Simulation summary

| Compound | Space group | System | Theory | Remark | Result |
|---|---|---|---|---|---|
| La4Ga3Sn | Pmm2 | neutral La vacancy (next to 5 Ga and 2 Sn), 32-atom cell, from the pure elements | HSE06 hybrid DFT | doubtful: it includes the strain energy of another functional's geometry | E_f 3.2 eV |
| Ni5 Pt4(100) surface | I4/mmm | 11.7 Å film | r2SCAN meta-GGA | - | E_surf 2.2 J/m^2 |
| N3 Sc2 Y1 | Pmmn | - | r2SCAN meta-GGA | doubtful | electron effective mass 0.22 mₑ |
| Mo1 S3 Se1 Ta1 | P3m1 | As on the Se site (next to 3 Ta), 1 in 6 | SevenNet-l3i5 (machine-learned potential) | doubtful: it includes the strain energy of another functional's geometry | substitution energy 0.8 eV |